CHOH adsorbate on Mo(110); rev-vdW-DF2 (remark: some starts fell apart, so it may be short-lived); closest C(ads)–Mo(surf) contact: 2.11 Å; closest H(ads)–Mo(surf) contact: 2.05 Å; closest O(ads)–Mo(surf) contact: 2.28 Å; r(C–H) within the adsorbate: 1.16 Å; r(C–O) within the adsorbate: 1.45 Å; r(O–H) within the adsorbate: 0.98 Å